{"compound": "InGaZnO4 (amorphous)", "system": "In atom (bonded to 5 O; to 6 O without the defect; 3.77 Å from the defect) at interstitial H (charge -1; as H on metal; nearest metals Zn at 1.6 Å, Ga at 1.8 Å, Ga at 2.7 Å, In at 3.1 Å and Ga at 3.3 Å)", "method": "HSE06 on r2SCAN geometries", "remark": "such values missed their lab check, which had only other elements; a learned potential made the glass; usually not the lowest form at this charge", "quadrupole coupling C_Q of ¹¹⁵In [MHz]": 174}